WC predicts that ordered Cs2MgSn0.5Si0.5 (Amm2, #38) has a heat of formation of -0.08 eV/atom.
PET-OMat-S (machine-learned potential) gives Sr2PdAl (R3m, #160) a Hill shear modulus of 9.57 GPa, a VRH Young's modulus of 26.42 GPa, an elastic stiffness constant C11 of 48.54 GPa, an elastic stiffness constant C12 of 30.58 GPa, an elastic stiffness constant C13 of 28.29 GPa and an elastic stiffness constant C33 of 62.36 GPa.
r2SCAN gives C3O2 (Cmce, #64) (remark: doubtful) an orientationally averaged effective hole mass (harmonic average) of 2.761 mₑ.
B3LYP gives SnGe3Te4 (Pmmm) (at 0.5 GPa) a calculated energy gap of 0.47 eV.
PET-OMat-S (machine-learned potential) gives Co2Ni3Al4 (Pmmm) a heat of formation of -0.12 eV/atom.
r2SCAN predicts that Au6PbBi (Pmm2, #25) has a Debye temperature (elastic) of 122.0 K.
PET-OMat-S (machine-learned potential) gives PdZnO2 (R-3m, #166) a K0 of 133 GPa.
PET-OMat-S (machine-learned potential) gives PdAg2Sn4 (R-3m) an elastic stiffness constant C44 of 11.91 GPa, a Poisson's ratio (Voigt–Reuss–Hill average) of 0.435, a speed of sound (longitudinal, polycrystalline) of 2.895 km s⁻¹, a transverse sound velocity vt of the polycrystalline aggregate of 0.983 km s⁻¹ and a Debye temperature (elastic) of 115.2 K.
PET-OMAD-S (machine-learned potential) gives ordered Ga0.6Al0.4P0.6As0.4 (R3m, #160) a heat of formation of -0.41 eV/atom.
TM gives Ba3ScBi2O9 (P-3m1, #164) (remark: doubtful: it includes the strain energy of another functional's geometry) a heat of formation of -2.38 eV/atom.
PET-OMat-S (machine-learned potential) predicts that MnCoAl2 (P4/mmm, #123) has a heat of formation of -0.41 eV/atom.
r2SCAN+D3(BJ) predicts that TiAlBr6 (R-3) (remark: doubtful: the run may have ended in a false, metastable or unconverged electronic or spin state) has a mean density of states in a window of roughly ±0.2 eV centred on EF of 0.535 states/eV per atom.